Calculated properties

When AlB4N5 (R3m) is calculated with DFT (r2SCAN), the electron band mass is 0.50 m₀.

When ordered Cd0.4Zn0.6S0.6Se0.4 (R3m) (under biaxial strain of +1.6% in the (0001) plane, other dimensions fixed) is calculated with DFT-LDA, the electron band mass is 0.11 m₀.

We ran PBE+D3 on Al1 In1 O3 (Cc) and found that its electron band mass is 0.38 m₀.

We ran DFT (PBE) on Ag1 K1 Sc2 Te4 (P2/m) (remark: doubtful) and found that its electron band mass is 0.46 m₀.

When Ba4Y2ScAlSe10 (Cm) is calculated with optB88-vdW, the electron band mass is 0.49 m₀.

We ran PW91 on GeSnO4 (Cmmm) and found that its electron band mass is 0.17 m₀.

We ran DFT (r2SCAN) on Ba1 O6 Pb1 Zr2 (Cm) and found that its electron band mass is 0.68 m₀.

When MoAsF (R3m) (+1.5% uniaxial strain along [1-100]) is calculated with DFT (r2SCAN) (remark: doubtful), the electron band mass is 0.92 m₀.

When Ag6 Bi1 Sb1 Se6 (R3) (sheared by +1.5% between the [11-20] and [1-100] axes) is calculated with DFT (PBE) (remark: doubtful), the electron band mass is 0.39 m₀.

When Cl6 Te1 Tl2 (Fm-3m) is calculated with GLLB-SC, the electron band mass is 0.51 m₀.

We ran DFT (PBEsol) on PbCdGeS4 (I-4) and found that its electron band mass is 1.14 m₀.

When Sc3In2N5 (C2/m) is calculated with DFT (r2SCAN), the electron band mass is 0.58 m₀.